compound & case & functional & remark & net Mo growth per cycle (400 °C) [atoms/nm²] \\
\hline
thermal ALD of Mo on Mo(110) from Mo(PhMe)2, then O2, then H2 & doses: 10 Pa for 2 s then 100 Pa for 10 s then 100 Pa for 10 s, with 5 s purges & a mean-field microkinetic model on optB88-vdW//rev-vdW-DF2 (worse than guessing on published processes) & this model missed its lab check; depends on steps whose barriers are unknown; the model has no sink for the precursor's carbon, so any that stays limits growth; saturation is unsure, as dense layers rebuild the surface; self-limited growth & 1.4 \\